With phonons alone in PBEsol, at 300 K, we obtain for Tc₂VSi (Fm3̄m) an electron mean free path at 300 K of 7.4 nm.